DFT results

Compound, Space group, Case, Functional, Remark, Result
pristine Ir(111), -, "MoOCl4 adsorbed, 1.02 nm² cell, gas at 10 Pa", transition-state theory on rev-vdW-DF2//r2SCAN+rVV10, "this method missed its lab check on desorption; a lower, reacted state exists; the adsorbed molecule has a nearly broken bond", "log10 of the equilibrium fractional coverage by the intact molecule, ignoring reactions (250 °C) 0.0"
gas-phase ion-pair formation e⁻ + InMe2(CH2tBu) → InMe2⁻ + CH2tBu⁺ (rearranged) + e⁻, -, -, r2SCAN-D4//ωB97X-D3(BJ), not checked against measurements, thermochemical threshold energy at 0 K 7.61 eV
the gas-phase reaction AlCl3(C2H4) → AlCl3 + C2H4, -, -, a collision-limit estimate on PBE0-D3(BJ), not checked against measurements, log10 of an upper bound on the high-pressure rate constant in s⁻¹ (200 °C) 10.4; log10 of an upper bound on the high-pressure rate constant in s⁻¹ (300 °C) 11.5; log10 of an upper bound on the high-pressure rate constant in s⁻¹ (400 °C) 12.2
wurtzite GaN with Gd on 16.7% of the cation sites, -, "(0001) film at -2% biaxial strain, one quasi-random Ga40Gd8N48 cell", r²SCAN, the same calculation in r2SCAN+rVV10 missed its lab check, optical permittivity perpendicular to c 5.77; optical permittivity along c 5.99
C, Fd-3m, "vacancy on C's site, charge +2, no free-carrier scattering, 1e20 defects/cm³", PBEsol (partly with r2SCAN force constants) + T-matrix and Boltzmann transport, "the same calculation in r2SCAN missed its lab check on dopants that give free carriers; from a small supercell, whose images affect the defect strongly; a lower structure may have been missed; this charge state may not be the stable one", reduction of the lattice thermal conductivity at 300 K 72 %; added thermal resistivity at 300 K 1.1 m K/kW
C_i near the SiO₂/4H-SiC(112̄0) interface, -, "0.9 Å into the amorphous SiO2 from interface 1, bonded to 1 C + 2 Si at charge +2, bonded to 1 C + 2 Si at charge -2", HSE, one site in one model; includes a wider rearrangement of the stack; the defect moves or rebonds away from this site; this method missed its lab check, transition level above valence band of 4H-SiC (0/-1) 2.43 eV; transition level below conduction band of 4H-SiC (0/-1) 0.71 eV; transition level above valence band of amorphous SiO2 (0/-1) 4.81 eV; transition level below conduction band of amorphous SiO2 (0/-1) 2.66 eV
the reaction CHNCH* → HCN* + CH* on Al/Co-terminated CoAl(110), -, -, optB88-vdW//rev-vdW-DF2, the same calculation in rev-vdW-DF2 missed its lab check, activation barrier from the adsorbed reactant 0.56 eV
Ru2Al3, I4/mmm, "Ru on Al's site, site of multiplicity 4 and symmetry 4mm", RPBE + dilute-defect thermodynamics with r2SCAN vibrations, not checked against measurements; uses lower magnetic states in which it wasn't relaxed, log10 of the equilibrium concentration per lattice site at 400 °C (stoichiometric crystal) -13.7; log10 of the equilibrium concentration per lattice site at 400 °C (0.2 at.% excess Al) -24.7; log10 of the equilibrium concentration per lattice site at 400 °C (0.2 at.% excess Ru) -2.9